Computed values

Within DFT-PBEsol, single-layer Ga2S3 with an α-In2Se3-type structure (at +1% biaxial strain, in a form with sixfold metals and the middle anion centred (AbCaB), on the polar form's lattice) (remark: not checked against measurements) is found to have an energy difference ΔE with respect to the polar phase of 384.52 meV per 5-atom cell.